Computed values

[r2SCAN meta-GGA] Zn12AuCu6 in R-3, rhombohedral, recoil-free γ-ray resonance absorption by gold-197: quadrupole splitting ΔEQ of Au = 0.23 mm/s, electric field gradient (EFG) Vzz at gold nuclei = 2.12 ×10²¹ V/m², η of the EFG at Au = 0.00
[r²SCAN+rVV10] BiAu2K4Sb in Amm2, orthorhombic, recoil-free γ-ray resonance absorption by gold-197: quadrupole splitting ΔEQ of Au = -4.78 mm/s, electric field gradient (EFG) Vzz at gold nuclei = -45.0 ×10²¹ V/m², η of the EFG at Au = 0.06
[r2SCAN meta-GGA] SrAuIn2 in P21/m, 197Au Mössbauer spectrum: quadrupole splitting ΔEQ of Au = 1.49 mm/s, electric field gradient (EFG) Vzz at gold nuclei = 13.5 ×10²¹ V/m², η of the EFG at Au = 0.50
[r2SCAN meta-GGA] IrMn2 in Pnma, orthorhombic, recoil-free γ-ray resonance absorption by iridium-193: quadrupole splitting ΔEQ of Ir = 1.65 mm/s, electric field gradient (EFG) Vzz at iridium nuclei = 10.5 ×10²¹ V/m², η of the EFG at Ir = 0.36
[r2SCAN meta-GGA] Au2CaSr2 in P4/mbm, tetragonal, recoil-free γ-ray resonance absorption by gold-197: quadrupole splitting ΔEQ of Au = 0.81 mm/s, electric field gradient (EFG) Vzz at gold nuclei = 6.98 ×10²¹ V/m², η of the EFG at Au = 0.79
[r2SCAN meta-GGA] IrMnZnO6 in P-31c, trigonal, recoil-free γ-ray resonance absorption by iridium-193: quadrupole splitting ΔEQ of Ir = 1.00 mm/s, electric field gradient (EFG) Vzz at iridium nuclei = 6.18 ×10²¹ V/m², η of the EFG at Ir = 0.55
[r2SCAN meta-GGA] AuLa2Si2 in C2/m, monoclinic, recoil-free γ-ray resonance absorption by gold-197: quadrupole splitting ΔEQ of Au = 3.65 mm/s, electric field gradient (EFG) Vzz at gold nuclei = 34.3 ×10²¹ V/m², η of the EFG at Au = 0.14
[r2SCAN meta-GGA] BaAu2Ga2Sn in P-3m1, 197Au Mössbauer spectrum: quadrupole splitting ΔEQ of Au = 1.33 mm/s, electric field gradient (EFG) Vzz at gold nuclei = 12.6 ×10²¹ V/m², η of the EFG at Au = 0.00